{"formula": "gas-phase protolysis MoH2Cp2 + HCl → MoH2CpCl + CpH", "xc": "transition-state theory with Eckart tunneling on ωB97M-V//ωB97X-D3(BJ)", "remark": "this method missed its lab check on rates", "log₁₀ reaction probability per collision (100 °C, high-pressure limit)": -21.0, "log₁₀ reaction probability per collision (200 °C, high-pressure limit)": -17.4, "log₁₀ reaction probability per collision (300 °C, high-pressure limit)": -15.0, "log₁₀ reaction probability per collision (400 °C, high-pressure limit)": -13.4}
{"formula": "splitting of CHNH* into CH* and NH* on the silicon-terminated (021) face of ZrSi₂ (c the shortest axis, b the longest)", "xc": "rev-vdW-DF2", "C-N bond length in the transition state (breaking bond) [Å]": 1.93, "rigid-slab imaginary frequency at the first-order saddle point, given as a positive number [cm^-1]": 431, "transition-state net Bader charge of the adsorbate [e]": -2.03, "zero-point energy correction to the forward activation energy [eV]": -0.11}
{"formula": "gas-phase dissociative ionization e⁻ + Zr(vinyl)Cl3 → ZrCl3⁺ + C2H3 + 2 e⁻", "xc": "r2SCAN-D4//ωB97X-D3(BJ)", "remark": "not checked against measurements", "thermochemical threshold Eth(0 K) [eV]": 10.99}
{"formula": "reaction Ru(dmbd)(CO)* → Ru(CO)* + dmbd* on Ru(0001)", "case": "dmbd: 2,3-dimethylbutadiene", "xc": "rev-vdW-DF2", "remark": "this method puts whole depositions too far uphill", "reaction energy at infinite separation of the adsorbed species [eV]": 0.01}
{"formula": "silyl-transfer reaction SiHCl₃ + Si₂H₆ → SiH₃SiHCl₂ + SiH₃Cl in the gas phase", "xc": "transition-state theory with Eckart tunneling on CCSD(T)//ωB97X-D3(BJ)", "remark": "not checked against measurements", "log10 k at 100 °C (high-pressure limit, k in cm³ molecule⁻¹ s⁻¹)": -51.6, "log10 k at 200 °C (high-pressure limit, k in cm³ molecule⁻¹ s⁻¹)": -43.8, "log10 k at 300 °C (high-pressure limit, k in cm³ molecule⁻¹ s⁻¹)": -38.6, "log10 k at 400 °C (high-pressure limit, k in cm³ molecule⁻¹ s⁻¹)": -35.0}
{"formula": "gaseous ZrCpBr3", "case": "name: tribromo(cyclopentadienyl)zirconium", "xc": "binary-encounter-Bethe (BEB) theory on Hartree-Fock orbitals with an ωB97M-V threshold", "remark": "not checked against measurements; Hartree-Fock's electronic state may differ from DFT's", "σ_ion (total, electron impact, 10 eV) [Å²]": 0.127, "σ_ion (total, electron impact, 12 eV) [Å²]": 1.08, "σ_ion (total, electron impact, 15 eV) [Å²]": 4.80, "σ_ion (total, electron impact, 20 eV) [Å²]": 10.8, "σ_ion (total, electron impact, 30 eV) [Å²]": 18.5, "σ_ion (total, electron impact, 50 eV) [Å²]": 24.4}
{"formula": "ZnCl₂(ads) → ZnCl(ads) + Cl(ads) on Rh(111) at a Zn precoverage of 11.9 nm⁻²", "case": "cell cross-section 1.01 nm^2", "xc": "harmonic transition-state theory on rev-vdW-DF2", "remark": "this method missed its lab check on clean surfaces' barriers; the surface itself rearranges; an adsorbed state may be short-lived", "200 °C forward rate constant, log10(k/s⁻¹)": 12.2, "300 °C forward rate constant, log10(k/s⁻¹)": 12.2, "400 °C forward rate constant, log10(k/s⁻¹)": 12.2}
{"formula": "a-In–Ga–Zn–O with cation ratio In:Ga:Zn = 1:1:2", "case": "O atom (bonded to 1 In and 3 Zn; 3.33 Å from the defect) at an O vacancy (charge 0; the missing O was bonded to 1 In, 1 Ga and 2 Zn; nearest metals Zn at 1.6 Å, Zn at 1.7 Å, In at 2.1 Å, Ga at 2.9 Å and Ga at 3.7 Å)", "xc": "r2SCAN", "remark": "such values missed their lab check; a learned potential made the glass; includes a lasting rearrangement of the glass", "NQCC C_Q for ¹⁷O [MHz]": 2.05, "asymmetry ηQ of the quadrupole coupling tensor": 0.65}
{"formula": "the aqueous cleavage of the Ga-P bond of GaCl2(H2O)-PH2 (a cluster model of GaP) by water", "case": "3 further explicit waters, in pure water, hydrolysis", "xc": "ωB97M-V/SMD//B3LYP-D4", "remark": "this method missed its lab check; in ωB97M-V/SMD it lies below a neighboring minimum, so is no barrier from that side; includes the metal's uptake of water; the metal may hold too few waters", "ΔG of TS2 vs. separated reactants (Ga–P cleavage, 25 °C) [kJ mol⁻¹]": 11.6}
{"formula": "gaseous Nb(NMe2)4", "case": "name: tetrakis(dimethylamido)niobium", "xc": "ωB97M-V//ωB97X-D3(BJ)", "remark": "not checked against measurements", "vertical IP [eV]": 5.73, "adiabatic ionization energy [eV]": 4.98}
{"formula": "interstitial La atom in sp²-bonded a-BN", "case": "net charge +3, mean of per-cell minimum-energy sites", "xc": "r2SCAN", "remark": "this method missed its lab check; the glass is a bond-switching model", "distance from La to its nearest neighbor [Å]": 2.42}
{"formula": "interstitial B at the Σ3 (111)[1-10] symmetric tilt grain boundary in bcc Mo", "case": "one B atom per 0.17 nm² of boundary, pulled along its normal at 0 K with the lateral lattice held, 30-site bicrystal 4.5 Å across at its narrowest with boundaries 14 Å apart, strain counted from the clean bicrystal's length", "xc": "r2SCAN", "remark": "not fully relaxed", "distance from the center of the largest void to the nearest nucleus at 21% strain [Å]": 2.6, "largest lateral slip between neighbouring atoms (at 21% strain) [Å]": 0.2}